Within r2SCAN+U, Cs3Co(NO2)6 (space group Fm-3) is found to have an average Cs Bader charge of 0.93 e, an average Co Bader charge of 1.24 e, an average N Bader charge of 0.48 e and an average O Bader charge of -0.57 e. Within r2SCAN+rVV10, monoclinic RhAu2Bi8 (space group C2/m) is found to have an average Rh Bader charge of -0.54 e, an average Au Bader charge of -0.54 e and an average Bi Bader charge of 0.20 e. tetragonal La2Ni4CuSb3 (space group P-4m2) was studied in DFT-r2SCAN, where its average La Bader charge equals 1.54 e, its average Ni Bader charge equals -0.40 e, its average Cu Bader charge equals -0.17 e and its average Sb Bader charge equals -0.44 e. Within DFT-r2SCAN, Sc8P3Te3Se (space group R-3m) is found to have an average Sc Bader charge of 1.51 e, an average P Bader charge of -2.13 e, an average Te Bader charge of -1.40 e and an average Se Bader charge of -1.49 e.